DFT results

r²SCAN + spin-orbit coupling gives lead carbodiimide in Pnma an intrinsic conductivity normalised by the relaxation time τ at 900 K of 0.00016 ×10¹⁸ per Ω m s.

r2SCAN gives intermetallic Y$_5$PtZn$_4$ in P4/mmm an electric field gradient V$_{zz}$ at Pt of -6.70 ×10²¹ V/m² and a Pt-site field-gradient asymmetry parameter of 0.00.

HSE06 predicts that a randomly mixed alloy of Zn$_x$Cu$_{1-x}$WO$_4$ (x = 0.5) in P2/c (remark: The cell didn't keep the structure that is given, since it was strained by 5%, so its values are those of a distorted form) has a calculated energy band gap of 3.43 eV.

r²SCAN with HSE06 band edges predicts that a Zr-for-Po substitution (Zr$_{Po}$) in polonium(IV) oxide in Fm$\bar{3}$m (under the most favorable growth conditions for the defect) (remark: further charges may be stable) has a formation energy (charge +3, Fermi level at VBM) of -1.71 eV, a formation energy (charge +2, Fermi level at VBM) of -1.10 eV and a formation energy (charge +1, Fermi level at VBM) of -0.19 eV.